DFT results

We ran AM05 on ordered Cs<sub>1.5</sub>Rb<sub>0.5</sub>LiP (space group Pm) and found that its calculated bandgap energy is 1.0 eV.
When Rb<sub>2</sub>PdF<sub>5</sub> (space group P4/mmm) (at 5 GPa) is calculated with DFT-PBEsol, the calculated bandgap energy is 0.0 eV.
When ordered BaCaSi<sub>0.5</sub>Ge<sub>0.5</sub>S<sub>4</sub> (space group Pm) is calculated with GW (G0W0@r2SCAN), the calculated bandgap energy is 4.3 eV.
We ran HISS+SOC on Ca2PtAuP2 (space group P-6m2) (+4.5% biaxial strain in the (001) plane, other dimensions held) and found that its calculated bandgap energy is 0.0 eV.
When InScCu2O2Te2 (space group P4mm) is calculated with DFT-r2SCAN, the calculated bandgap energy is 0.0 eV.
We ran DFT-HSE06 on RbScZnCl<sub>6</sub> (space group P312) and found that its calculated bandgap energy is 5.3 eV.
When CsK<sub>2</sub>I<sub>3</sub> (space group P-3m1) is calculated with DFT-HSE06, the calculated bandgap energy is 5.0 eV.
When NiSi<sub>2</sub>P<sub>3</sub> (space group Imm2) (+1% uniaxial strain along [100]) is calculated with DFT-PBEsol, the calculated bandgap energy is 0.0 eV.